compound	space group	case	functional	median mean free path of heat carriers [nm]	κ-weighted median phonon speed [km/s]	median lifetime of heat-carrying phonons [ps]
KNdSiS4	P21	at 600 K	r2SCAN+rVV10	7.2	2.1	3.3